With r2SCAN, we obtain for an O atom (bonded to 2 In and 2 Zn; 3.37 Å from the defect) at an O vacancy holding two H (charge +2; as one H on metal and a hydroxyl; the missing O was bonded to 4 Zn; nearest metals Zn at 1.9 Å, Zn at 2.0 Å, Zn at 2.2 Å, Zn at 2.4 Å and Zn at 2.7 Å) in amorphous In-Zn-O with In:Zn = 1:5 (remark: such values missed their lab check; a learned potential made the glass) a NQCC C_Q for ¹⁷O of -2.39 MHz and an EFG tensor asymmetry of 0.46.

Calculations on the reaction CH$_2$CH(CH$_2$)O* + O* → CH$_2$CH(CH)O* + OH* on the Rh(100) surface with r²SCAN+rVV10//rev-vdW-DF2 (remark: not checked against measurements) yield a reaction energy at infinite separation of the adsorbed species of 0.07 eV.

Calculations on a nearest-neighbor In$_{\mathrm{Ga}}$–Zn$_{\mathrm{Ga}}$ pair in monoclinic Ga$_2$O$_3$ (charge 0, spin 1/2, on the Ga site with 4 O at a mean 1.84 Å and the Ga site with 6 O at a mean 2.00 Å, about Cs symmetry, nucleus: O with 3 Ga at 1.84 to 1.92 Å, 2.78 Å from the atom with the most spin, mean of 2 alike) with HSE06 yield a p-orbital spin population in the atom's PAW sphere of 0.018 electrons.

Calculations on an O atom (neighbours In at 2.00 Å (which has 5 O), In at 2.04 Å (5 O), In at 2.10 Å (5 O); 2.44 Å from the defect) at an O vacancy holding two H (charge 0; as two H on metals; the missing O was bonded to 1 In, 1 Ga and 2 Zn; nearest metals Ga at 1.6 Å, Zn at 1.9 Å, In at 2.5 Å, Zn at 2.7 Å and Zn at 3.4 Å) in non-crystalline In–Ga–Zn oxide with [In]:[Ga]:[Zn] = 4:2:3 with LAK ΔSCF on r²SCAN geometries (remark: not checked against measurements; a learned potential made the glass) yield an O 1s BE shift vs. mean O BE of the defect-free film of -0.55 eV.

Calculations on a nearest-neighbor Y$_{\mathrm{Hf}}$–V$_{\mathrm{O}}$ pair in hafnon (HfSiO$_4$) (charge 0, spin 1/2, about Cs symmetry, nucleus: Hf with 7 O at 2.06 to 2.24 Å, 3.14 Å from the atom with the most spin) with DD-PBE0 on HSE06 geometries (remark: this charge is never the stable one) yield a spin density integrated over the atom's Voronoi cell of 0.039 electrons.

With HISS, we obtain for a Ga vacancy with added H near the interface of Si$_3$N$_4$ on the polar faces of Al$_{0.25}$Ga$_{0.75}$N (in Al$_{0.25}$Ga$_{0.75}$N, 3.2 Å from the metal-polar Al$_{0.25}$Ga$_{0.75}$N(0001)/Si$_3$N$_4$ interface (no. 1)) (remark: one site in one model; a broken-symmetry spin state; the same calculation in HSE06 missed its lab check) a +1/0 trap level above the Al$_{0.25}$Ga$_{0.75}$N valence band edge of 1.35 eV.

Calculations on the gas-phase ion-pair formation e⁻ + CoCp(CO)(thf) → CoCp(thf)⁻ (as loosely held pieces) + CO⁺ + e⁻ (thf: tetrahydrofuran) with PBE0-D3(BJ)//ωB97X-D3(BJ) (remark: not checked against measurements; a ground state's spin is unsure) yield a thermodynamic threshold (T = 0 K) of 15.61 eV.

Calculations on polar orthorhombic (Pca21) HfO2 with Ba on 6.25% of the cation sites and compensating vacancies on 3.12% of the O sites ((001) film at -2% biaxial strain, one quasi-random Hf30Ba2O62 cell) with r²SCAN+rVV10 (remark: not checked against measurements) yield a computed electronic band gap (counting any defect levels) of 4.41 eV.

Calculations on a nearest-neighbor V$_{\mathrm{Ge}}$–H$_{\mathrm{i}}$ pair in Ge (at the measured lattice, charge -2, spin 1/2, about Cs symmetry, nucleus: Ge with 4 Ge at 2.45 to 2.46 Å, 4.27 Å from the atom with the most spin, mean of 2 alike) with PBEsol on HSE06 geometries (remark: probably depends on the cell's size; sensitive to the k-mesh; the isotropic part lacks core polarization) yield an isotropic ⁷³Ge hyperfine constant of -3.54 MHz and a b(⁷³Ge) (hyperfine tensor with A∥ = a + 2b) of -1.11 MHz.

Calculations on Br$_{\mathrm{O}}$ in Y$_3$Al$_5$O$_{12}$ garnet with G0W0 from r²SCAN + r²SCAN relaxation energies (remark: an unsure finite-size correction; the carriers may be the host's own; a charge may not be stable; the host's gap may be too narrow; not converged with the cell's size; not checked against measurements) yield a (4+/2+) transition level above the valence band of 0.52 eV.

With RPBE, we obtain for one Rh adatom at the A step of Pd(111), the step with a square microfacet (remark: the same calculation in r2SCAN+rVV10 missed its lab check on barriers; the adatom is metastable, as it's lower once it enters or rearranges the surface; the slab's magnetism may be an artefact) an upper-terrace diffusion barrier (hopping) of 0.056 eV, a ledge diffusion barrier, hopping at the foot of the step of 0.548 eV, a hopping barrier for interlayer transport down the step, measured from the upper-edge site of 0.598 eV, an excess energy of the hop-down transition state over the terrace-hop transition state of 0.559 eV, an exchange barrier for interlayer transport down the step, measured from the upper-edge site of 0.098 eV and a Schwoebel barrier for exchange at the step edge (descent saddle less terrace saddle) of 0.059 eV.

With HSE06 on r²SCAN geometries, we obtain for an H atom (of a hydroxyl; nearest O at 0.975 and 1.81 Å; its O has In at 2.11 Å (which has 6 O), In at 2.14 Å (6 O), In at 2.35 Å (6 O)) at interstitial H (charge -1; as a hydroxyl; nearest metals In at 2.4 Å, In at 2.5 Å, In at 2.5 Å, In at 2.6 Å and Ga at 3.0 Å) in amorphous In-Ga-O with In:Ga = 2:1 (remark: such values missed their lab check, which had only other elements; a learned potential made the glass; metals trap two of the electrons, and in HSE06 such forms are almost never as stable as charge +1; includes a lasting rearrangement of the glass) a ²H C_Q of 0.262 MHz and an EFG tensor asymmetry of 0.05.